Simulation summary

tetragonal cesium lead silicide Cs$_{2}$PbSi [I4$_{1}$/a], temperature: 300; Boltzmann equation in r2SCAN; r2SCAN direction-averaged lattice thermal conductivity κ$_{L}$ at room temperature 0.22 W/(m·K); lowest principal lattice thermal conductivity at room temperature from the phonon Boltzmann equation with r2SCAN force constants 0.20 W/(m·K); κ$_{L}$ anisotropy (max/min) at room temperature from the r²SCAN phonon BTE 1.12; average relative linewidth ⟨Γ/ω⟩ at room temperature from the r2SCAN phonon Boltzmann equation 6.20 %; relative coherence contribution to the lattice thermal conductivity at room temperature (BTE, r2SCAN) 40.67 %
(111)-oriented Heusler LiNi$_{2}$Sn surface, NM calculation; r2SCAN meta-GGA; electron work function 3.06 eV
IrPtSb3 [R-3], (2-1-13) surface; r2SCAN meta-GGA; surface energy γ 0.85 J/m^2
CrB-type nickel monoboride; r2SCAN meta-GGA; volumetric mass density 7.31 g/cm^3; ΔE vs. competing phases 2 meV/atom; E$_{coh}$ 5.67 eV/atom; DOS at the Fermi level 0.26 per eV per atom; vs lab value: density = 7.13 g/cm³ (CrB type)